Simulation summary

| Compound | Space group | Case | Theory | Remark | Result |
|---|---|---|---|---|---|
| 4H-silicon carbide | - | Si vacancy defect complexed with substitutional vanadium on the Si site, Si h site and Si k site, spin polarization 0 μB at q=+1, 1 μB at q=0, metastable atomic arrangement at q=+1 | r2SCAN | the same atoms are lower as another defect; the spin is unsure; may be a broken-symmetry spin state; one charge would lose its carrier to a band; such barriers missed their lab check, and real ones can be far lower | classical barrier to hole trapping by the defect in charge state 0, from configuration-coordinate curves 0.12 eV; E<sub>b</sub> (Marcus), hole capture, q = 0 0.11 eV |
| beta-Si3N4 | P63/m | B on Si's site next to O on N's site, on the N site with 3 Si neighbours at a mean 1.74 Å, net spin 1 μB at charge -1 and 0 μB at charge -2, in a metastable form at charge -2 | r2SCAN | one charge is never the lowest (negative U); the pair isn't bound at some charges; such barriers missed their lab check, and real ones can be far lower | classical activation energy for electron capture at charge -1, from the CC diagram 0.25 eV; nonradiative electron capture barrier in the Marcus approximation, charge state -1 before capture 0.24 eV; E<sub>b</sub> (Marcus), hole capture, q = -2 1.60 eV |
| bixbyite indium oxide | - | H interstitial defect complexed with substitutional N on the O site, total spin moment of 1 μB in the +1 charge state and 0 μB in the 0 charge state, with a metastable structure in the +1 charge state | r2SCAN | one charge is never the lowest (negative U); the host also self-traps holes; from an extrapolated curve; such barriers missed their lab check, and real ones can be far lower | classical barrier to hole trapping by the defect in charge state 0, from configuration-coordinate curves 0.03 eV; E<sub>b</sub> (Marcus), hole capture, q = 0 0.05 eV |
| β-gallium oxide | - | substitutional Au on the Ga site, Ga site with 6 O ligands, mean bond length 2.00 Å, net spin moment 0 μB when the charge is 0 and 1 μB when it is -1 | HSE06 | the host also self-traps holes; such barriers missed their lab check, and real ones can be far lower | classical barrier to hole trapping by the defect in charge state -1, from configuration-coordinate curves 0.92 eV; E<sub>b</sub> (Marcus), hole capture, q = -1 0.64 eV |
| monoclinic ZrO2 | P21/c | interstitial N, net spin 0 μB at charge +3 and 1 μB at charge +2 | r2SCAN | from an extrapolated curve; such barriers missed their lab check, and real ones can be far lower | classical activation energy for electron capture at charge +3, from the CC diagram 1.40 eV |
| HfZrO4 | Pc | interstitial O, net spin 0 μB at charge +2 and 1 μB at charge +1, in a metastable form at charge +2 | HSE06 | one charge is never the lowest (negative U); one vibration describes it poorly; from an extrapolated curve; such barriers missed their lab check, and real ones can be far lower | classical activation energy for electron capture at charge +2, from the CC diagram 0.09 eV |
| alpha-alumina | - | substitutional Pt on the Al site, N↑ − N↓ equivalent to 0 μB at q = +1 and 1 μB at q = 0 | DD-r2SCAN | from an extrapolated curve; such barriers missed their lab check, and real ones can be far lower | classical activation energy for electron capture at charge +1, from the CC diagram 1.87 eV |
| monoclinic hafnium oxide | - | N interstitial defect complexed with substitutional Ti on the Hf site, total spin moment of 1 μB in the -2 charge state and 0 μB in the -3 charge state, with a metastable structure in the -2 charge state | r2SCAN | one charge is never the lowest (negative U); the same atoms are lower as another defect; the host also self-traps holes; from an extrapolated curve; such barriers missed their lab check, and real ones can be far lower | classical barrier to hole trapping by the defect in charge state -3, from configuration-coordinate curves 0.08 eV |
| GaN (gallium nitride) | - | substitutional Si on the Ga site complexed with substitutional Ca on the Ga site, N↑ − N↓ equivalent to 1 μB at q = +1 and 0 μB at q = 0 | r2SCAN | one charge would lose its carrier to a band; such barriers missed their lab check, and real ones can be far lower | classical barrier to hole trapping by the defect in charge state 0, from configuration-coordinate curves 0.13 eV |